Computed values

ordered Sc0.625Al0.375N (space group P2/m), germanium substitutional on aluminum (site 1 of 2), 1/6 substitution; HSE06; calculated largest E_g near the Fermi energy: 1.436 eV; calculated E_LUMO − E_HOMO: 0.000 eV
ordered Rb2S0.5Se0.5 (space group R-3m); B3PW91; calculated largest E_g near the Fermi energy: 3.259 eV; calculated E_LUMO − E_HOMO: 3.259 eV